DFT results

At the RPBE level, ordered TiGe0.5Si1.5 (space group C222) (uniaxially strained by +1.5% along [001]) (remark: doubtful: the average over energy may be far from the value at the Fermi level itself, and can even change the other way) shows a density of states within about 0.4 eV of the Fermi level of 0.375 states/eV per atom.
At the r2SCAN meta-GGA level, VCuCl2F (space group C2/m) (at 6 GPa) shows a longest distance from Cu to its first shell of neighbours of 2.366 Å and a change in volume of -9.193 %.
At the DFT (PBEsol) level, GeSi3 (space group R3m) (+2% biaxial strain in the (0001) plane) shows a volume of 21.4 Å³ per atom.
At the LAK level, YAlN2 (space group P3m1) shows a volume of 14.5 Å³ per atom.